Ta<sub>2</sub>O<sub>3</sub> (C2/c, no. 15) was studied in LDA, where its calculated VBM–CBM gap equals 0.00 eV.
TiNbIr<sub>6</sub> (P4/mmm, no. 123) was studied in LDA, where its density of electronic states g(E) within roughly 0.2 eV on either side of the Fermi level equals 0.531 states/eV per atom.